First-principles data

orthorhombic Mo2CuNi [No. 25] | r²SCAN | D(E) averaged from about 0.2 eV below to about 0.2 eV above E_F 0.739 states/eV per atom | average band velocity magnitude at E_F 3.203 10⁵ m/s | Drude plasma energy ħω_p averaged over directions 4.860 eV | ρ × λ (directional average) 9.935 10⁻¹⁶ Ω m²
tetragonal ZrRu2Si2 [No. 139], on the lattice of ZrNi2Si2 | r²SCAN | D(E) averaged from about 0.2 eV below to about 0.2 eV above E_F 0.605 states/eV per atom | Drude plasma energy ħω_p averaged over directions 6.140 eV | ω_p (basal plane) 5.612 eV | c-axis Drude plasma frequency 7.079 eV | ρ × λ (directional average) 7.887 10⁻¹⁶ Ω m² | (ρλ)_ab 8.728 10⁻¹⁶ Ω m²
V2Ag2C [R-3m] | HSE | D(E) averaged from about 0.2 eV below to about 0.2 eV above E_F 0.347 states/eV per atom | arithmetic mean of the Voigt and Reuss shear moduli 54.70 GPa | Young's modulus E in the Hill approximation 143.3 GPa | second-order elastic constant C11 259.1 GPa | second-order elastic constant C12 78.30 GPa | second-order elastic constant C13 67.97 GPa
monoclinic V2MoTe6 [No. 12], -2.25% uniaxial strain along [010] | HISS | D(E) averaged from about 0.2 eV below to about 0.2 eV above E_F 0.207 states/eV per atom
BaAuInGe2 [I4mm] | r²SCAN | D(E) averaged from about 0.2 eV below to about 0.2 eV above E_F 0.354 states/eV per atom | Drude plasma energy ħω_p averaged over directions 5.375 eV | ω_p (basal plane) 5.930 eV | c-axis Drude plasma frequency 4.041 eV | ρ × λ (directional average) 16.57 10⁻¹⁶ Ω m² | (ρλ)_ab 14.04 10⁻¹⁶ Ω m²
cubic V2MoRe [No. 216], on the lattice of V2MoCr | vdW-DF-cx | D(E) averaged from about 0.2 eV below to about 0.2 eV above E_F 0.469 states/eV per atom | average band velocity magnitude at E_F 6.009 10⁵ m/s
cubic LiNiAl2 [No. 225], on the lattice of LiPtAl2 | MS0 | D(E) averaged from about 0.2 eV below to about 0.2 eV above E_F 0.259 states/eV per atom | average band velocity magnitude at E_F 9.384 10⁵ m/s | maximum spin magnetic moment on a single atom 0.000 Bohr magnetons
TaTiFe4 [F-43m] | DFT-LDA | D(E) averaged from about 0.2 eV below to about 0.2 eV above E_F 1.528 states/eV per atom | spin polarization near E_F -18.12 % | maximum spin magnetic moment on a single atom 1.452 Bohr magnetons
In2Al2N3P [Pmm2] | DFT-LDA | D(E) averaged from about 0.2 eV below to about 0.2 eV above E_F 0.016 states/eV per atom
tetragonal BaRhAl4Si2 [No. 123] | r²SCAN | D(E) averaged from about 0.2 eV below to about 0.2 eV above E_F 0.227 states/eV per atom
PdAg5 [Cmmm], +0.8% biaxial strain in the (100) plane | DFT-LDA | D(E) averaged from about 0.2 eV below to about 0.2 eV above E_F 0.279 states/eV per atom
tetragonal PdNiAgSn [No. 119], on the lattice of PdNiCuSn | HSE | D(E) averaged from about 0.2 eV below to about 0.2 eV above E_F 0.318 states/eV per atom | spin polarization near E_F 17.66 % | maximum spin magnetic moment on a single atom 0.096 Bohr magnetons
tetragonal Si5C [No. 119], at 2.5 GPa | r²SCAN | D(E) averaged from about 0.2 eV below to about 0.2 eV above E_F 0.035 states/eV per atom
cubic ordered Hf0.5Zr0.5Pd2 [No. 216] | HSE | D(E) averaged from about 0.2 eV below to about 0.2 eV above E_F 0.565 states/eV per atom
IrOI2 [Immm] | HSE06+D3(BJ) | D(E) averaged from about 0.2 eV below to about 0.2 eV above E_F 0.348 states/eV per atom | average band velocity magnitude at E_F 5.538 10⁵ m/s
orthorhombic La6Cu3Ni [No. 38], -0.5% uniaxial strain along [010] | vdW-DF3-opt2 | D(E) averaged from about 0.2 eV below to about 0.2 eV above E_F 1.093 states/eV per atom